SrSnO3 (space group Imma), -1.5% biaxial strain in the (001) plane
functional: GGA-PBEsol
elastic strain energy: 5.549 meV atom⁻¹
mean in-plane stress (negative in compression): -4.301 GPa

BaAlSiH (space group P3m1), -2.4% biaxial strain in the (0001) plane
functional: LDA
elastic strain energy: 11.55 meV atom⁻¹
mean in-plane stress (negative in compression): -3.955 GPa